Crystal	Method	Shortest bond from adsorbate Rh to surface Al [Å]	Shortest bond from adsorbate Rh to surface Rh [Å]	Shortest bond from adsorbate C to surface Rh [Å]	Longest Rh-C bond length within the adsorbate [Å]	C-C bond length within the adsorbate [Å]	C-O bond length within the adsorbate [Å]
Rh(C₂H₅)(CO)₂ adsorbed on the Al/Rh termination of RhAl(110)	rev-vdW-DF2	2.44	2.79	2.10	2.16	1.51	1.18